Calculated properties

Si(100)-(2×1):F with one F per dimer atom, etch step (*Ge)(*Si)(*SiF)SiF + F2(g) → (*Si)(*SiF)SiF2 + *GeF (F2 breaking the Si-Ge back bond; Ge in place of one of the site's Si neighbours), in-plane cell area of 1.18 nm²
functional: r²SCAN+rVV10
change in outward dipole moment per cell after the reaction step and removal of any gaseous product, relative to the surface before the step: -0.14 e Å